Calculated properties

When GeO2 (rutile structure, P42/mnm) at ambient pressure is measured, the bulk modulus is 257.6 GPa (298 K, adiabatic). rutile GeO2 (P42/mnm) (at 5 GPa) was studied in rigid-ion Morse (force field), where its compression modulus equals 306 GPa.